Simulation summary

When a complex of substitutional Si on the Hf site and substitutional Zr on the Hf site in polar orthorhombic HfO2 (Pca21) (charge +1, spin 1/2, about C1 symmetry, nucleus: Hf with 7 O at 2.01 to 2.48 Å, 2.48 Å from the atom with the most spin) is calculated with DD-PBE0 on HSE06 geometries (remark: the electron may be partly the host's own; the isotropic part lacks core polarization), the isotropic ¹⁷⁷Hf hyperfine coupling a is -3.80 MHz and the axial ¹⁷⁷Hf hyperfine coupling b (A∥ = a + 2b) is 0.14 MHz.